[DFT (LDA)] monoclinic ordered ZnS0.25Se0.25Te0.5 (Pm), under 1.5 GPa (remark: doubtful): directional harmonic mean hole mass ⟨1/m_h*⟩⁻¹ = 0.397 m_0
[GLLB-SC] chalcopyrite-type zinc silicon phosphide: directional harmonic mean hole mass ⟨1/m_h*⟩⁻¹ = 0.296 m_0; vs experiment: hole mass 0.4 m_e
[GFN1-xTB (tight binding)] trigonal ordered WS1.75Te0.25 (P3m1), under uniaxial strain of -1.5% in the [11-20] direction: directional harmonic mean hole mass ⟨1/m_h*⟩⁻¹ = 0.719 m_0, strain energy per atom = 2.716 meV per atom, σ_uniaxial (tensile > 0) = -3.430 GPa
[DFT (r2SCAN)] orthorhombic ordered Hf0.5Ti0.5SiO4 (Pmmm): directional harmonic mean hole mass ⟨1/m_h*⟩⁻¹ = 2.032 m_0
[PBE+D3(BJ)] orthorhombic MgInAlO4 (Imma): directional harmonic mean hole mass ⟨1/m_h*⟩⁻¹ = 1.424 m_0
[PBE+D3] GaAlO3 (R3m), +2% biaxial strain in the (0001) plane: directional harmonic mean hole mass ⟨1/m_h*⟩⁻¹ = 0.733 m_0
[DFT-PBEsol] orthorhombic tantalum(V) nitride: directional harmonic mean hole mass ⟨1/m_h*⟩⁻¹ = 0.534 m_0
[PBE+D3(BJ)] InGaS2 (P-3m1): directional harmonic mean hole mass ⟨1/m_h*⟩⁻¹ = 0.351 m_0